DFT results

With r²SCAN+SOC, we obtain for PdAuZn (I4mm) (+1.5% equibiaxial strain in (001)) an electronic DOS in a window of about ±0.2 eV centered on the Fermi energy of 0.309 states/eV per atom and a Fermi velocity averaged over the Fermi surface of 8.540 10⁵ m/s. With r²SCAN+D3(BJ), we obtain for Ba2BiSbO2Te3 (Cm) a m_e* of 0.28 m_e. Calculations on Li2CdI4 (Cmmm) with DFT-r2SCAN yield a static relative permittivity of 15.0. With rev-vdW-DF2, we obtain for FrRbAg₂Te₂ (P-3m1) (+1.12% shear, axes [11-20] and [1-100]) an elastic strain energy of 0.242 meV atom⁻¹ and a shear stress σ_s of 0.192 GPa. Calculations on Ru₂Ir₃Ag (P4/mmm) with DFT-HSE06 yield a lowest ω_opt(Γ) (< 0 if imaginary) of 75.54 cm-1. Calculations on VAu (P4/nmm) (under 4 GPa pressure) with DFT-r2SCAN yield a volume of 15.2 Å^3/atom. With DFT-PBEsol, we obtain for AgAuAl₂O₄ (P-6m2) a bulk modulus B of 182 GPa. Calculations on B33 NiTi (Cmcm) (biaxially strained by -1.5% in the (001) plane, cell otherwise fixed) with DFT-PBEsol yield an electronic DOS in a window of about ±0.2 eV centered on the Fermi energy of 0.675 states/eV per atom, a Fermi velocity averaged over the Fermi surface of 2.142 10⁵ m/s, an elastic strain energy of 6.732 meV atom⁻¹ and a half-trace of the in-plane stress tensor (compression negative) of -5.652 GPa. With MACE-MPA-0+D3(BJ) (machine-learned potential), we obtain for Ca₃PBrI₂ (Pm) (remark: without LO-TO splitting) a top zone-centre optical mode of 305 cm-1. Calculations on SrZrAs₂O₈ (C2/m) with revPBE0 yield a calculated band gap of 6.23 eV. With DFT-HSE06, we obtain for PbSn (R-3m) (ε_[1-100] = -3%, uniaxial) a volume of 38.0 Å^3/atom. Calculations on CdPbSSe (P-6m2) with mBEEF yield a volume of 25.2 Å^3/atom. Calculations on Ba₂LuSbO₆ (R-3m) (in the Ba₂LuBiO₆ lattice) with DFT-PBEsol (remark: without LO-TO splitting) yield a top zone-centre optical mode of 684 cm-1. With DFT-HSE06, we obtain for SrCaMgPAs (Cmc2₁) (under 0.5 GPa pressure) a calculated band gap of 1.82 eV. Calculations on Zr₆Ga₂P (P-62m) with PET-MAD-S 1.6 (machine-learned potential) yield an E_f of -0.75 eV per atom. With PET-OMAD-S (machine-learned potential), we obtain for PdBaAs (P-6m2) (in the LiBaAs lattice) an elastic stiffness coefficient c44 of 22.76 GPa, a ν (Hill average) of 0.301, a longitudinal wave speed c_L in a polycrystal of 3.374 km/s, a transverse sound velocity v_t of the polycrystalline aggregate of 1.801 km/s and an elastic Debye temperature θ_D of 201.4 K. With DFT-r2SCAN, we obtain for SrCaAuSb (F-43m) a mass per unit volume of 6.487 g/cm^3, a mean nearest-neighbour (NN) spacing of 3.335 Å, an a of 7.703 Å and an average nearest-neighbor distance at the 8-coordinate Sb site of 3.335 Å. With DFT-HSE06, we obtain for CdPtSn₂O₆ (Cmmm) (ε_[001] = +1.5%, uniaxial) a volume of 12.6 Å^3/atom. Calculations on Ag₂HgGeTeS₃ (Cm) with MACE-MPA-0 (machine-learned potential) yield a transverse sound velocity v_t of the polycrystalline aggregate of 1.434 km/s and an elastic Debye temperature θ_D of 162.1 K. Calculations on barium zinc oxysulfide (BaZnOS) (P6₃mc) with evGW0@r²SCAN yield a calculated band gap of 3.99 eV. Measurements on BaZnOS (orthorhombic) find a band gap of 3.9 eV. Calculations on CsAgSe (P4/nmm) with DFT-PBEsol yield an elastic Debye temperature θ_D of 147.0 K. Calculations on CaLaAu4 (Imm2) with HISS yield an electronic DOS in a window of about ±0.2 eV centered on the Fermi energy of 0.485 states/eV per atom. With r²SCAN+SOC, we obtain for CaWS4 (I41/a) an E_f of -1.08 eV per atom. With WC, we obtain for Zr₄Ga₃Si₅ (Cm) an electronic DOS in a window of about ±0.4 eV centered on the Fermi energy of 0.365 states/eV per atom.